* intermetallic PtCu₄Zn₅ (space group #123): DFT-r2SCAN Fermi-level DOS including spin-orbit effects 0.24 per eV per atom, cohesive energy with SOC 3.00 eV atom⁻¹
* RbAg₂PSe₄ (space group #23): DFT-HSE06 theoretical E_gap 1.30 eV
* barium magnesium copper silicide BaMgCu₂Si₂ (space group #164): DFT-r2SCAN CIE L* 67, CIE a* 0.00, CIE 1976 b* coordinate -8, C* 8
* KMgBr₂Cl (space group #11): r²SCAN+rVV10 hole eff. mass (19° from c) 2.5 m_e, hole effective mass along [010] 5.0 m_e, effective mass of holes at 19° to the bc-plane normal 9.4 m_e
* potassium lanthanum zinc sulfide KLaZnS₃ (space group #62): DFT-r2SCAN formation energy per atom -1.78 eV atom⁻¹
* SrNi2S4 (space group P21/m): r²SCAN shifted to the HSE06 gap theoretical offset of the absorption onset above the band gap 0.12 eV, E_onset (direct absorption, α = 10/μm) 2.27 eV, direct-transition absorption coefficient α(589 nm) 4.9 per μm, ideal solar cell efficiency for a 0.5 μm thick absorber with direct absorption only 21.8 %
* gadolinium yttrium oxide Gd₁₁Y₅O₂₄ (space group #5): r²SCAN shifted to the HSE06 gap E_onset (direct absorption, α = 1/μm) 5.36 eV, theoretical offset of the absorption onset above the band gap 0.07 eV, E_onset (direct absorption, α = 10/μm) 6.11 eV, direct-transition absorption coefficient α(589 nm) 0.00 per μm, ideal solar cell efficiency for a 0.5 μm thick absorber with direct absorption only 0.0 %
* thallium indium gallium chloride TlIn₂GaCl₆ (space group #146): r²SCAN+rVV10 V/N 29.2 Å3/atom
* lithium manganese ruthenium oxide Li₃MnRuO₆ (space group #5): r²SCAN+U average Bader volume per Li atom 3.0 Å3, average Bader volume per Mn atom 6.6 Å3, average Bader volume per Ru atom 9.8 Å3, average Bader volume per O atom 13.2 Å3
* Ba3Pd4Sn2 (space group C2/m): DFT-r2SCAN average QTAIM charge of Ba 1.22 e, average QTAIM charge of Pd -0.81 e, average QTAIM charge of Sn -0.21 e
* intermetallic V₃Mn₂Fe (space group #123): DFT-r2SCAN bulk resistivity times mean free path along the axis where the product is largest 13.0 ×10⁻¹⁶ Ω m², transport spin polarisation 82 %
* praseodymium niobium oxide PrNb₃O₉ (space group #14): DFT-r2SCAN density of states effective mass for electrons 1.6 m_e, conduction-band effective DOS at 300 K 5.3e+19 per cm³, E_CB2 − E_CB1 0.00 eV, effective mass of holes 7.5 m_e, valence-band density-of-states effective mass 15 m_e, effective valence band density of states (300 K) 1.4e+21 per cm³
* Tl₄TeS (space group #15): r²SCAN+rVV10 6s orbital population per Tl atom (occupied states) 1.7, centroid of the occupied Tl 6s PDOS (E_VBM = 0) -5.06 eV, 6p orbital population per Tl atom (occupied states) 1.2, 5s orbital population per Te atom (occupied states) 1.7, centroid of the occupied Te 5s PDOS (E_VBM = 0) -10.60 eV, 5p orbital population per Te atom (occupied states) 4.3
* magnesium tantalum nitride Mg₂TaN₃ (space group #12): DFT-r2SCAN modulus of rigidity (G) 149 GPa, modulus of elasticity 358 GPa, Poisson's ratio (μ) 0.20, mass density 7.23 g/cc, bulk modulus B 199 GPa, universal elastic anisotropy (A_U) 0.44
* AuSn₄Te₂Se (space group #10): r²SCAN+rVV10 g(E_F) 0.31 per eV per atom
* Cs₂SrAs₂O₇ (space group #15): DFT-r2SCAN unsigned quadrupole coupling constant (QCC) of Sr 26.7 MHz, position of the highest-frequency peak in the strontium NQR spectrum 4.41 MHz, principal component of the electric field gradient at the arsenic site 15.0 ×10²¹ V/m², EFG asymmetry parameter η at the As site 0.10, unsigned quadrupole coupling constant (QCC) of As 113 MHz, position of the highest-frequency peak in the arsenic NQR spectrum 56.5 MHz
* intermetallic SrPd₂Bi₂ (space group #11): r²SCAN+rVV10 unscreened Drude ħω_p 3.98 eV, minimum unscreened ħω_p over polarizations 2.83 eV, energy of the lowest plasmon mode 10.91 eV, localised surface plasmon Q factor (−ε_1/ε_2) for 633 nm light 0.57, percentage of solar radiation absorbed by an opaque slab 41 %, visible transmittance T_vis at a film thickness of 10 nm 49 %
* Sr12Pd6Bi (space group Im-3): DFT-r2SCAN total m_s (with SOC) 1.33 μB per formula unit
* strontium samarium indium bromide SrSmInBr₆ (space group #163): r²SCAN+rVV10 shifted to the HSE06 gap refractive index in the long-wavelength limit 1.89, clamped-ion dielectric permittivity ε(∞) 3.58, index of refraction at 589 nm 1.96, birefringence Δn at long wavelengths 0.022, birefringence Δn at 589 nm 0.022, Abbe number V_d 18
* intermetallic TaWCrMn (space group #216): DFT-r2SCAN ε′(633 nm) 4.0, imaginary permittivity ε″ at 633 nm 45
* Nb₄AuB₂S (space group #187): DFT-r2SCAN average Bader volume per Nb atom 13.2 Å3, average Bader volume per Au atom 23.8 Å3, average Bader volume per B atom 12.3 Å3, average Bader volume per S atom 18.0 Å3
* intermetallic La₄Pt₃Ag (space group #25): DFT-r2SCAN B_0 78 GPa
* scandium nickel germanide ScNi₃Ge₂ (space group #191): DFT-r2SCAN Sc 3d PDOS at E_F (states/eV/Sc atom) 0.88, Ni 3d PDOS at E_F (states/eV/Ni atom) 0.54, Ge 4s PDOS at E_F (states/eV/Ge atom) 0.023, Ge 4p PDOS at E_F (states/eV/Ge atom) 0.31
* Sr2AgIrO6 (space group P-1): DFT-r2SCAN V/N 13.7 Å3/atom